First-principles data

formula; space group; system; method; remark; result
baddeleyite-type hafnium oxide; -; defect pair of yttrium at the hafnium position and fluorine at the oxygen position, charge +1, spin 1/2, on the O site with 3 Hf at a mean 2.08 Å, about C1 symmetry, nucleus: O with 3 Hf at 2.04 to 2.16 Å, 2.83 Å from the atom with the most spin; HSE; -; "Fermi contact hyperfine coupling a_iso of ¹⁷O -6.34 MHz; ¹⁷O dipolar hyperfine coupling T (A∥ = a_iso + 2T) -6.71 MHz; ∫(ρ↑ − ρ↓) dV over the atom's Voronoi cell 0.038 electrons; PAW-sphere s spin population of the atom 0.001 electrons; PAW-sphere p spin population of the atom 0.034 electrons"
α-Al2O3; R-3c; Hf on Al's site next to a vacancy of Al, charge +1, spin 3/2, about C1 symmetry, nucleus: O with 4 Al at 1.87 to 1.99 Å, 4.85 Å from the atom with the most spin; DD-PBE0 on HSE06 geometries; the ground state is unsure; "Fermi contact hyperfine coupling a_iso of ¹⁷O -10.9 MHz; ¹⁷O dipolar hyperfine coupling T (A∥ = a_iso + 2T) -7.36 MHz; quadrupolar coupling constant χ of oxygen-17 3.04 MHz; ∫(ρ↑ − ρ↓) dV over the atom's Voronoi cell 0.124 electrons"
rutile titanium dioxide; P4_2/mnm, no. 136; defect pair of an interstitial hydrogen atom and magnesium at the titanium position, charge 0, spin 1/2, about C1 symmetry, nucleus: O with 3 Ti at 1.95 to 1.97 Å, 2.73 Å from the atom with the most spin; r²SCAN on HSE06 geometries; "this charge is never the stable one; in a test radical the isotropic part was over 25% off the all-electron value"; "Fermi contact hyperfine coupling a_iso of ¹⁷O -8.81 MHz; ¹⁷O dipolar hyperfine coupling T (A∥ = a_iso + 2T) -6.44 MHz"
HfZrO4; Pc; Sc on Hf's site next to a vacancy of O, polar orthorhombic phase, Hf and Zr in alternate (001) planes, charge +2, spin 1/2, on the O site with 2 Hf and 1 Zr at a mean 2.11 Å, about C1 symmetry, nucleus: O with 2 Hf at 2.14 to 2.21 Å and 2 Zr at 2.20 to 2.22 Å, 2.72 Å from the atom with the most spin; HSE; -; "Fermi contact hyperfine coupling a_iso of ¹⁷O -2.21 MHz; ¹⁷O dipolar hyperfine coupling T (A∥ = a_iso + 2T) -3.73 MHz; quadrupolar coupling constant χ of oxygen-17 -1.65 MHz; asymmetry parameter η 0.37; ∫(ρ↑ − ρ↓) dV over the atom's Voronoi cell 0.018 electrons; PAW-sphere p spin population of the atom 0.017 electrons"
monoclinic zirconia; P2_1/c, no. 14; defect pair of a vacant oxygen site and germanium at the zirconium position, charge +1, spin 1/2, on the O site with 3 Zr at a mean 2.09 Å, about C1 symmetry, nucleus: O with 3 Zr at 2.10 to 2.20 Å, 2.45 Å from the atom with the most spin; HSE; this charge is never the stable one; "Fermi contact hyperfine coupling a_iso of ¹⁷O -23.5 MHz; ¹⁷O dipolar hyperfine coupling T (A∥ = a_iso + 2T) -6.33 MHz; ∫(ρ↑ − ρ↓) dV over the atom's Voronoi cell 0.046 electrons; PAW-sphere s spin population of the atom 0.003 electrons; PAW-sphere p spin population of the atom 0.030 electrons"
α-quartz SiO2; P3221; Mg on Si's site next to interstitial Cu, charge +2, spin 3/2, about C1 symmetry, nucleus: O with 2 Si at 1.60 to 1.63 Å, 5.28 Å from the atom with the most spin; r²SCAN on HSE06 geometries; in a test radical the isotropic part was over 25% off the all-electron value; "Fermi contact hyperfine coupling a_iso of ¹⁷O -5.37 MHz; ¹⁷O dipolar hyperfine coupling T (A∥ = a_iso + 2T) -6.84 MHz"
β-gallium oxide; C2/m, no. 12; titanium at the gallium position, charge 0, spin 1/2, on the Ga site with 6 O at a mean 2.00 Å, about Cs symmetry, nucleus: O with 2 Ga at 1.84 Å and 1 Ti at 1.96 Å, 1.96 Å from the atom with the most spin; r²SCAN on HSE06 geometries; in a test radical the isotropic part was over 25% off the all-electron value; "Fermi contact hyperfine coupling a_iso of ¹⁷O 5.22 MHz; ¹⁷O dipolar hyperfine coupling T (A∥ = a_iso + 2T) 0.61 MHz"